First-principles data

AlPdTiAs [Pmn2$_1$], uniaxial ε_[010] = +1.6%, ε$_⊥$ = 0 by GGA-PBE -> density of states N(E) averaged over approximately E$_F$ ± 0.2 eV 0.652 states/eV per atom, strain energy 1.944 meV/atom, uniaxial tensile stress (negative in compression) 2.373 GPa
ordered SrZr$_{0.5}$Hf$_{0.5}$O$_3$ [Pmm2] by SevenNet-l3i5 (machine-learned potential) -> G$_{VRH}$ 65.49 GPa, VRH-averaged elastic modulus E 170.7 GPa, ν (Hill average) 0.303, isotropic aggregate V$_P$ 6.128 km s⁻¹, transverse sound velocity v$_t$ of the polycrystalline aggregate 3.257 km s⁻¹, elastic Debye temperature θ$_D$ 443.9 K